| Compound | Space group | Case | Method | Remark | Highest-frequency Γ mode without LO–TO splitting [cm^-1] |
|---|---|---|---|---|---|
| Al2AsBi | R3m | - | PBEsol | without LO-TO splitting | 345 |
| CsKPdGe2 | P-6m2 | +1% biaxial strain in the (10-10) plane | HSE06 | without LO-TO splitting | 384 |
| WMoSi2C4 | P3m1 | - | PET-OMat-S (machine-learned potential) | without LO-TO splitting | 790 |
| Fe3Si (iron silicide) | No. 225 | -1.6% uniaxial strain along [001] | HSE06 | without LO-TO splitting | 309 |
| Mg2Zn3Se5 (magnesium zinc selenide) | No. 139 | - | MACE-MPA-0 (machine-learned potential) | without LO-TO splitting | 226 |
| TiMo2 intermetallic | No. 67 | - | PBEsol | without LO-TO splitting | 245 |
| Be2Mg3Se5 (beryllium magnesium selenide) | No. 160 | - | PBEsol | without LO-TO splitting | 542 |
| Ni2Al intermetallic | No. 36 | at 5 GPa | HSE06 | without LO-TO splitting | 372 |
| VIr5 | P4/mmm | - | HSE06 | without LO-TO splitting | 287 |
| MnAu5 | Cmmm | - | r²SCAN | without LO-TO splitting | 165 |
| LaAuIn5 intermetallic | No. 123 | - | SevenNet-l3i5 (machine-learned potential) | without LO-TO splitting | 112 |
| Si5CGe4 | No. 119 | at 12 GPa | GFN1-xTB (tight binding) | without LO-TO splitting | 477 |